Simulation summary

CsKH₆SnO₆ in No. 146, under biaxial strain of +1% in the (0001) plane
functional: GLLB-SC
remark: doubtful
hole effective mass (harmonic mean over directions): 3.557 mₑ

orthorhombic silicon diselenide
functional: r²SCAN+D3(BJ)
hole effective mass (harmonic mean over directions): 1.302 mₑ